DFT results

acetic acid adsorbed on bare Re(0001), coverage 0.95 per nm², intact; rev-vdW-DF2 (remark: at best metastable, as a reacted form is lower in r2SCAN+rVV10); minimum O-Re distance between adsorbate O and surface Re 2.19 angstrom